DFT results

HSE06 predicts that Nb_Zr–Si_Zr in m-zirconium(IV) oxide (lowest-energy structure taken separately for each charge) (remark: the supercell may bias an open shell's anisotropy; not checked against measurements) has a sensitivity of the defect formation energy to biaxial tensile strain in the (001) plane, charge state -1, electron chemical potential at the VBM of 45 meV/% and a dE_f/dε (uniaxial stress ∥ [100], tensile ε > 0, q = -1, EF = E_VBM) of -68 meV/%. r2SCAN gives an In atom (bonded to 6 O; 3.39 Å from the defect) at interstitial H (charge +1; as a hydroxyl; nearest metals Ga at 2.3 Å, In at 2.6 Å, In at 2.8 Å, Ga at 3.1 Å and In at 3.2 Å) in amorphous In-Ga-Zn oxide (In:Ga:Zn = 2:1:1) (remark: such values missed their lab check, which had only other elements; a learned potential made the glass; includes a lasting rearrangement of the glass) a ¹¹⁵In NQCC (C_Q) of -248 MHz and an EFG tensor asymmetry of 0.84. r2SCAN+rVV10 gives a Cl atom (bonded to Si, and to Rh of the surface; one of 2 alike) of intact adsorbed SiMe2Cl2 on clean Rh(111) (adsorbed at a surface density of 1.01 × 10¹⁴ per cm²) (remark: at best metastable, as a reacted form is lower) an internuclear distance of the chlorine-silicon bond of 2.08 angstrom, a Cl–Rh bond length to the surface of 2.60 angstrom and a vertical offset Δz from the highest non-H atom of the pre-adsorption surface of 2.6 angstrom. HSE06 predicts that oxygen vacancy (V_O) in the vicinity of the HfO2/GaN(0001) interface (interface 1, GaN (0001) (Ga face)/amorphous HfO2, d = 3.0 Å into the HfO2, site bonded to 3 Hf atoms, Fermi level at the VBM of GaN, against O2 molecules) (remark: one site in one model; not checked against measurements) has an E^f (q = 0) of 5.77 eV. r2SCAN+rVV10 predicts that FE HfO2(001) (Pca2_1) between Si-terminated CoSi2(001) plates with no voltage across them (film thickness 8 cation planes, fluorite-structured CoSi2 strained in-plane to match the film, atomically sharp interfaces, single-domain state, P measured from cubic fluorite) (remark: not checked against measurements; the electrode is strained by up to 5.6%) has an out-of-plane electric field Ez inside the film (negative if antiparallel to P) of -0.2 MV/cm. HSE06 on r2SCAN geometries gives an In atom (bonded to 6 O; 3.51 Å from the defect) at an O vacancy holding one H (charge +1; as H on metal; the missing O was bonded to 1 In, 1 Ga and 2 Zn; nearest metals Ga at 1.9 Å, Zn at 2.3 Å, In at 2.5 Å, Zn at 2.6 Å and Ga at 3.2 Å) in amorphous multicomponent oxide with In, Ga and Zn cations in a mole ratio of 3:2:1 (remark: such values missed their lab check, which had only other elements; a learned potential made the glass; includes a lasting rearrangement of the glass) a ¹¹⁵In NQCC (C_Q) of 111 MHz. r2SCAN+rVV10 gives a Mo atom (bonded to 6 F, and to O of the surface) of intact adsorbed MoF6 on pristine β-Ga2O3(010) (adsorbed at a surface density of 0.73 × 10¹⁴ per cm²) (remark: the surface is metastable, as it has a lower form; partly dissociated, with a bond stretched by over 18%; at best metastable, as a reacted form is lower; a bond of the surface opens) a shortest Mo–F bond length of 1.81 angstrom, a maximum Mo–F bond length of 2.17 angstrom, a Mo–O bond length to the surface of 1.73 angstrom and a vertical offset Δz from the highest non-H atom of the pre-adsorption surface of 1.8 angstrom. PBE0-D3(BJ)//ωB97X-D3(BJ) predicts that the reactant complex (RC) for the abstraction Nb(CH3)3Cl2(g) + H(g) → Nb(CH2)(CH3)2Cl2(g) + H2(g) (doublet spin state) (remark: not checked against measurements) has a H − H(separated reactants) at 298 K of -1.6 kJ/mol. HSE06 gives a missing Si atom close to the Si3N4/Si(111) heterointerface (0.7 Å deep in the Si from interface 1, site with 1 N and 3 Si bonds) (remark: one site in one model) a total spin moment in charge state -2 of 0.00 μB and a shortest distance between neighboring atoms across the vacancy, N-Si, charge state -2 of 1.79 angstrom. r2SCAN+rVV10 gives the band of the symmetric Si-C stretch of CH3 bonded to Si (one mode per cell) at the reacting site before the step O-H* + O-SiMe2(NMe2)* → (O)2SiMe2* + HNMe2 (earlier: SiMe2(NMe2)2 binds at O-H and loses NMe2 as HNMe2) on amorphous SiO2 surface carrying 4.1 × 10¹⁴ OH/cm² (lateral cell size 1.5 nm²) (remark: one small patch, and a learned potential made the glass; less sure, as it couples to atoms that were held) a relative contribution of the named vibration to the band of 40 %. r2SCAN gives Cl_O–F_O in alpha-aluminum(III) oxide (charge state -2) (remark: such values missed their lab check, which had only other elements) an initial-state shift in Al 2p core-electron binding energy (ΔCEBE) from its perfect-crystal value, for a single atom 1.1 Å from the defect center of -2.99 eV, an initial-state shift in Al 2p core-electron binding energy (ΔCEBE) from its perfect-crystal value, for a single atom 2.7 Å from the defect center of -1.93 eV, an initial-state shift in Al 2p core-electron binding energy (ΔCEBE) from its perfect-crystal value, for a single atom 2.8 Å from the defect center of -0.67 eV, an initial-state shift in Al 2p core-electron binding energy (ΔCEBE) from its perfect-crystal value, for a single atom 2.9 Å from the defect center of -0.84 eV, an initial-state shift in Al 2p core-electron binding energy (ΔCEBE) from its perfect-crystal value, for a single atom 3.0 Å from the defect center of -0.21 eV and an initial-state shift in Al 2p core-electron binding energy (ΔCEBE) from its perfect-crystal value, for a single atom 3.1 Å from the defect center of -2.57 eV. LAK on r2SCAN geometries gives an O atom (bonded to 2 Ga and 1 Zn; 3.20 Å from the defect) at interstitial H (charge -1; as a hydroxyl; nearest metals Zn at 2.3 Å, Ga at 2.5 Å, Ga at 3.1 Å, Zn at 3.4 Å and Ga at 3.4 Å) in amorphous Ga-Zn-O with Ga:Zn = 2:1 (remark: such values missed their lab check; a learned potential made the glass; metals trap two of the electrons) a ¹⁷O quadrupole coupling constant (C_Q) of 4.80 MHz. r2SCAN+rVV10 gives a Zr atom (in C7H12NOZr; bonded to O, N and 5 C, and to 2 O of the surface) of the adsorbed product of the step O-Zr(C5H5)(NMe2)2* + H2O → O-Zr(C5H5)(NMe2)(OH)* + HNMe2 (earlier: ZrCp(NMe2)3 binds at O-H and loses NMe2 as HNMe2) on amorphous InGaZnO4 with 6.9 OH per nm² (coverage 0.86 per nm²) (remark: one small patch, and a learned potential made the glass; the surface is metastable, as it has a lower form; the product may have lower forms) a vertical offset Δz from the highest non-H atom of the pre-adsorption surface of 1.0 angstrom. PW6B95-D3(BJ)//ωB97X-D3(BJ) predicts that the gas-phase formation of ReHCl4 and Al(CH3)2Cl from ReCl5 and AlH(CH3)2 via ligand exchange (remark: not checked against measurements; strong spin-orbit coupling is left out) has a heat of reaction ΔH at 298 K of -107.3 kJ/mol. RPBE//rev-vdW-DF2 gives CH3N(CH2)CH2 adsorbed on Al/Cu-terminated η2-CuAl(001) (axes b < c < a) (remark: the same calculation in rev-vdW-DF2 missed its lab check) a ΔEf (vs. CH4(g), NH3(g), H2(g)) of 3.20 eV. r2SCAN predicts that the K_Pt defect in PtAl2 (platinum dialuminide) (Fm-3m) (remark: not checked against measurements) has a solution energy of K relative to bulk K and bulk Pt of 5.53 eV. PBEsol ΔSCF on r2SCAN+rVV10 geometries predicts that a surface Cu atom (bonded to 9 Cu, and to I of the adsorbate; level with the adsorbate-free surface's top heavy atom; one of 3 alike) beside intact adsorbed CF3I on clean Cu(111) (adsorbed at a surface density of 1.14 × 10¹⁴ per cm²) (remark: its lab check passed, but had no case like this) has a BE(Cu 2p3/2) relative to the Fermi edge with single-line experimental calibration of 932.74 eV and a XPS chemical shift of Cu 2p3/2 from the substrate component of -0.08 eV. HSE06 on r2SCAN geometries gives an O atom (bonded to 3 In and 1 Ga; 2.57 Å from the defect) at an O vacancy holding two H (charge +2; as one H on metal and a hydroxyl; the missing O was bonded to 2 In and 2 Ga; nearest metals Ga at 1.8 Å, In at 2.4 Å, Ga at 2.4 Å, In at 2.4 Å and Ga at 3.4 Å) in amorphous In-Ga-O with In:Ga = 3:1 (remark: such values missed their lab check; a learned potential made the glass) a ¹⁷O quadrupole coupling constant (C_Q) of -4.18 MHz. harmonic transition-state theory on rev-vdW-DF2 predicts that the reaction SiClI2* → SiClI* + I* on Si/Ti-terminated Ti5Si3(0001) (remark: this method missed its lab check on barriers; the program warned about an electronic state) has a log₁₀ of the forward rate constant kf (s⁻¹) at 200 °C of 6.2, a log₁₀ of the forward rate constant kf (s⁻¹) at 300 °C of 7.3, a log₁₀ of the forward rate constant kf (s⁻¹) at 400 °C of 8.1 and a common logarithm of the rate constant of the back reaction in s⁻¹ per site, at 300 °C and unit coverages of -5.6. LDA gives B3-type Zn0.67Mg0.33O:Sn with cation-site occupancies of 4.17% Sn and 4.17% compensating vacancies (zero stress, one Zn28Mg16Sn2O48 special quasirandom structure (SQS)) (remark: the same calculation in HSE06 missed its lab check) a computed band gap (counting any defect levels) of 0.95 eV. r2SCAN gives an O atom (bonded to 3 Ga; 3.41 Å from the defect) at interstitial H (charge +1; as a hydroxyl; nearest metals Ga at 2.3 Å, Ga at 2.4 Å, Ga at 2.7 Å, Ga at 3.0 Å and Ga at 3.0 Å) in amorphous multicomponent oxide with In, Ga and Zn cations in a mole ratio of 1:4:1 (remark: not checked against measurements; a learned potential made the glass; without the cell's charged background, about 0.2 eV higher per unit of positive charge; with the core hole its sign may differ) an initial-state O 1s core-level shift (CLS) from the mean O binding energy in the defect-free film of -0.19 eV and an O 1s binding energy shift in the initial-state approximation, relative to the same atom without the defect of -0.07 eV. HSE06 ΔSCF on r2SCAN geometries gives C_N–Si_B in cubic boron nitride (charge 0, atom: Si with 1 C at 1.69 Å and 3 N at 1.70 Å, part of the defect) (remark: such values missed their lab check; the frozen core may make Si's shifts 10 to 20% too large) a Si 2p BE shift referenced to the silicon-on-boron defect with charge +1 of -1.85 eV. r2SCAN gives Mn solute at the bcc Mo Σ17(530)[001] STGB (solute in place of Mo, solute density per area 3.46 nm⁻²) a minimum Mn–Mo separation of 2.41 angstrom, a Bader partial charge on the Mn solute of -0.03 e and a normal expansion relative to the clean grain boundary of -0.12 angstrom. r2SCAN-D4//ωB97X-D3(BJ) predicts that an intermediate of the gas-phase ligand exchange Ru(acac)2(CO)2 + AlCl3 → Ru(acac)Cl(CO)2 + Al(acac)Cl2 (singlet, with both the old and the new bonds; acac: acetylacetonate) (remark: not checked against measurements) has a H − H(separated reactants) at 298 K of -143.1 kJ/mol.